First-principles data

When a neutral B interstitial in Hf3Zr3In in P63/m (28-atom cell, from the pure elements) is calculated with DFT-HSE06 (remark: doubtful: it includes the strain energy of another functional's geometry), the formation energy E_f is -0.97 eV.
We ran DFT-HSE06 on Bi4La2Rh in P-4m2 and found that its DOS within ~0.4 eV of EF is 0.548 states/eV per atom.
When a 2D slab of CoC4N2H4Cl2 is calculated with TASK, the ionization potential (IP) is 4.85 eV.
We ran DFT-HSE06 on Au2GaSrZn (100) in I-4m2 (6.4 Å slab) and found that its calculated Eg is 0.00 eV.